{"formula": "WAl12(001) surface", "sg": "No. 204", "case": "film thickness 11.4 Å", "xc": "DFT-PBE", "surface formation energy [J/m^2]": 1.19}
{"formula": "CaV2O6", "sg": "C2/m", "case": "(110) surface, 3.4 Å film", "xc": "CHGNet 0.3.0 (machine-learned potential)", "surface formation energy [J/m^2]": 0.27}
{"formula": "alpha-Li3Sb(0001) surface", "case": "film thickness 16.7 Å", "xc": "RPBE+D3", "surface formation energy [J/m^2]": 0.56}
{"formula": "RhCuAl4(100) surface", "sg": "No. 97", "case": "film thickness 9.1 Å", "xc": "DFT-r2SCAN", "remark": "doubtful: it includes the strain energy of another functional's geometry", "surface formation energy [J/m^2]": 1.58}
{"formula": "cubic CdS(110) surface", "sg": "No. 216", "case": "film thickness 10.5 Å", "xc": "DFT-PBE", "surface formation energy [J/m^2]": 0.36}
{"formula": "B2 HfRu(110) surface", "sg": "No. 221", "case": "film thickness 6.8 Å", "xc": "PET-OMAD-S (machine-learned potential)", "surface formation energy [J/m^2]": 2.39}
{"formula": "Na4OBr2(001) surface", "sg": "No. 139", "case": "film thickness 14.5 Å", "xc": "DFT (LDA)", "surface formation energy [J/m^2]": 0.22}
{"formula": "PdNiSi2(010) surface", "sg": "No. 31", "case": "film thickness 5.4 Å", "xc": "DFT-PBEsol", "surface formation energy [J/m^2]": 1.95}
{"formula": "TiMoC2", "sg": "R-3m", "case": "(10-10) surface, 3.5 Å film", "xc": "PW91", "remark": "doubtful: it includes the strain energy of another functional's geometry", "surface formation energy [J/m^2]": 2.59}
{"formula": "KRbAu2", "sg": "Fm-3m", "case": "(110) surface, 5.8 Å film", "xc": "r2SCAN+rVV10", "remark": "doubtful: it includes the strain energy of another functional's geometry", "surface formation energy [J/m^2]": 0.28}
{"formula": "Ga2NAs(11-20) surface", "sg": "No. 156", "case": "film thickness 5.4 Å", "xc": "PET-OMat-S (machine-learned potential)", "surface formation energy [J/m^2]": 0.28}
{"formula": "YSc2InN4", "sg": "I-4m2", "case": "(100) surface, 11.6 Å film", "xc": "DFT-PBEsol", "surface formation energy [J/m^2]": 1.06}